First-principles data

crystal; case; method; remark; initial-state contribution to the Ga 1s binding energy shift from the average over Ga atoms in the defect-free film [eV]; initial-state contribution to the Ga 1s binding energy shift, referenced to the same atom with no defect present [eV]
amorphous InGaZnO4 with a low mass density of 5.53 g cm⁻³; "Ga atom (bonded to 4 O; 3.36 Å from the defect) at interstitial H (charge -1; as H on metal; nearest metals Zn at 1.7 Å, In at 1.9 Å, Ga at 3.1 Å, Ga at 3.4 Å and Zn at 3.4 Å)"; r²SCAN; "not checked against measurements; a learned potential made the glass; usually not the lowest form at this charge; without the cell's charged background, about 0.2 eV higher per unit of positive charge; with the core hole its sign may differ"; -0.07; -0.20